Crystal  Space group  Case  Theory  Remark  Result
Fe2Ni7  P-62m  +2.4% biaxial strain in the (10-10) plane, other dimensions held  PBEsol  -  density of electronic states g(E) within roughly 0.2 eV on either side of the Fermi level 0.972 states/eV per atom; spin polarisation near the Fermi level -64.92 %; largest atomic spin magnetic moment 2.704 μB; ΔE vs. the undeformed cell 17.16 meV/atom; mean in-plane stress σ∥ (positive = tensile) 10.29 GPa
Cs2MgSnP2  P-4m2  -  HLE17  -  density of electronic states g(E) within roughly 0.2 eV on either side of the Fermi level 0.365 states/eV per atom
AlB2-type MgB2  P6/mmm  -  PBEsol  -  density of electronic states g(E) within roughly 0.2 eV on either side of the Fermi level 0.232 states/eV per atom; mean Fermi speed 8.501 10⁵ m/s
Al1 Hf1 Ta1  P6_3/mmc  in the HfZrAl lattice  PBEsol  doubtful  density of electronic states g(E) within roughly 0.2 eV on either side of the Fermi level 0.469 states/eV per atom
Ca2ZrTaO6  Fm-3m  -  AM05  -  density of electronic states g(E) within roughly 0.2 eV on either side of the Fermi level 0.198 states/eV per atom
Cu1 Ta1  Pm-3m  -  mBEEF  -  density of electronic states g(E) within roughly 0.2 eV on either side of the Fermi level 0.427 states/eV per atom
Co3 Pd1  P-6m2  without spin polarization  PBEsol  -  density of electronic states g(E) within roughly 0.2 eV on either side of the Fermi level 3.074 states/eV per atom; mean Fermi speed 1.606 10⁵ m/s
TiZr2Se3Te2S  Cm  -  HSE06+D3(BJ)  -  density of electronic states g(E) within roughly 0.2 eV on either side of the Fermi level 0.099 states/eV per atom
Ir1 Ni1 Pd3  Cm  -  r2SCAN  -  density of electronic states g(E) within roughly 0.2 eV on either side of the Fermi level 1.227 states/eV per atom; spin polarisation near the Fermi level -7.60 %; largest atomic spin magnetic moment 0.931 μB
CrSi2-type WAl2  -  -  rev-vdW-DF2  -  density of electronic states g(E) within roughly 0.2 eV on either side of the Fermi level 0.745 states/eV per atom
H6 Na3 Re1  Fm-3m  -  PBEsol  -  density of electronic states g(E) within roughly 0.2 eV on either side of the Fermi level 0.435 states/eV per atom; spin polarisation near the Fermi level -100 %; largest atomic spin magnetic moment 0.681 μB
ScV2  P6/mmm  +3% biaxial strain in the (0001) plane  GW (G₀W₀@PBEsol)  -  density of electronic states g(E) within roughly 0.2 eV on either side of the Fermi level 0.937 states/eV per atom; mean Fermi speed 2.601 10⁵ m/s
AuCu3-type UAl3  -  uniaxial strain ε = +1.5% along [001]  PBEsol  not the ground state  density of electronic states g(E) within roughly 0.2 eV on either side of the Fermi level 1.443 states/eV per atom; spin polarisation near the Fermi level 49.04 %; largest atomic spin magnetic moment 1.764 μB; ΔE vs. the undeformed cell 1.942 meV/atom; uniaxial stress (+ tensile, − compressive) 2.149 GPa
As1 Ca1 Cu1 F1  P4/nmm  in the SrCuAsF lattice  r²SCAN+D3(BJ)-ATM  -  density of electronic states g(E) within roughly 0.2 eV on either side of the Fermi level 0.407 states/eV per atom
Co1 Ge2 Pd1 Si2  R-3m  in the RuPdGe2Si2 lattice  PBEsol  -  density of electronic states g(E) within roughly 0.2 eV on either side of the Fermi level 0.314 states/eV per atom
Au1 Mg4 Pd1 Pt2  R-3m  -  LDA  -  density of electronic states g(E) within roughly 0.2 eV on either side of the Fermi level 0.325 states/eV per atom
Ge1 N1 V3  Cmcm  ε_biax = +3.6% in the (001) plane  r2SCAN  -  density of electronic states g(E) within roughly 0.2 eV on either side of the Fermi level 0.721 states/eV per atom; ΔE vs. the undeformed cell 23.61 meV/atom; mean in-plane stress σ∥ (positive = tensile) 8.911 GPa
VMo5  Cmmm  -  OFR2  -  density of electronic states g(E) within roughly 0.2 eV on either side of the Fermi level 0.534 states/eV per atom
As1 Lu2 Te1  P6_3/mmc  in the Sc2AsTe lattice  MS0  -  density of electronic states g(E) within roughly 0.2 eV on either side of the Fermi level 0.379 states/eV per atom
Sc2S  P63mc  at 2 GPa  MS0  -  density of electronic states g(E) within roughly 0.2 eV on either side of the Fermi level 0.885 states/eV per atom
Ti3MoAl2  P-3m1  -1.5% uniaxial strain along [0001]  vdW-DF-C09  doubtful: the average over energy may be far from the value at the Fermi level itself, and can even change the other way  density of electronic states g(E) within roughly 0.2 eV on either side of the Fermi level 0.451 states/eV per atom
Y2MnIr4As3  P-4m2  -  LDA  not the ground state  density of electronic states g(E) within roughly 0.2 eV on either side of the Fermi level 0.496 states/eV per atom; spin polarisation near the Fermi level 13.57 %; largest atomic spin magnetic moment 1.808 μB
Re1 Ru3  P6_3/mmc  -  optB88-vdW  doubtful  density of electronic states g(E) within roughly 0.2 eV on either side of the Fermi level 0.690 states/eV per atom
N4 Ta1 Zr4  I4/m  -  r2SCAN  -  density of electronic states g(E) within roughly 0.2 eV on either side of the Fermi level 0.282 states/eV per atom
Ir2 Nb1 Ru1  Cmcm  in the NbIr2Co lattice  r2SCAN  -  density of electronic states g(E) within roughly 0.2 eV on either side of the Fermi level 0.584 states/eV per atom
B1 N1 Ti2  Cmcm  uniaxial strain ∥ [010]: +3%, transverse dimensions constant  PBEsol  -  density of electronic states g(E) within roughly 0.2 eV on either side of the Fermi level 0.377 states/eV per atom; ΔE vs. the undeformed cell 10.36 meV/atom; uniaxial stress (+ tensile, − compressive) 10.86 GPa
Co3 Mo2 Ru3  Amm2  -  r2SCAN  -  density of electronic states g(E) within roughly 0.2 eV on either side of the Fermi level 0.772 states/eV per atom
SrCuO2  Cmcm  -  LDA  -  density of electronic states g(E) within roughly 0.2 eV on either side of the Fermi level 0.765 states/eV per atom; largest atomic spin magnetic moment 0.000 μB
MgMnPd6  I4mm  -  BEEF-vdW  -  density of electronic states g(E) within roughly 0.2 eV on either side of the Fermi level 0.903 states/eV per atom; spin polarisation near the Fermi level -4.22 %; largest atomic spin magnetic moment 4.001 μB
H1 In1 S1  P-6m2  -  r2SCAN  -  density of electronic states g(E) within roughly 0.2 eV on either side of the Fermi level 0.265 states/eV per atom; mean Fermi speed 5.191 10⁵ m/s; stiffness matrix element C11 112.7 GPa; stiffness matrix element C12 106.2 GPa; stiffness matrix element C13 48.85 GPa; stiffness matrix element C33 176.5 GPa
W2Ru7Co  P3m1  -  v2-sregTM  -  density of electronic states g(E) within roughly 0.2 eV on either side of the Fermi level 0.892 states/eV per atom; spin polarisation near the Fermi level -2.66 %; largest atomic spin magnetic moment 0.891 μB
Al1 Ba3 Sn2 Zn1  Imm2  -  PBEsol  -  density of electronic states g(E) within roughly 0.2 eV on either side of the Fermi level 0.647 states/eV per atom; polycrystalline shear modulus in the Voigt-Reuss-Hill approximation 16.80 GPa; Young's modulus (Voigt–Reuss–Hill average) 42.90 GPa; ν (Hill average) 0.277; polycrystalline longitudinal sound velocity 3.247 km s⁻¹; transverse elastic wave velocity in the polycrystal 1.804 km s⁻¹